Simulation summary

Formula & System & Method & Remark & BE(Al 2p3/2) relative to E$_{vac}$ of the surface prior to adsorption (single-line experimental calibration) [eV] \\
\hline
am-Al$_{2}$O$_{3}$ with a surface OH concentration of 7.2 per nm² & surface Al atom (bonded to 4 O, and to N of the adsorbate; 1.7 Å below the adsorbate-free surface's top heavy atom) beside intact adsorbed Al(NMe2)3, surface coverage 0.90 nm⁻² & r2SCAN ΔSCF on r2SCAN+rVV10 geometries & its lab check passed, but had no case like this; one small patch, and a learned potential made the glass; the surface is metastable, as it has a lower form; its calibration, in a metal, may not carry over; at best metastable, as a reacted form is lower; a bond of the surface opens & 79.43 \\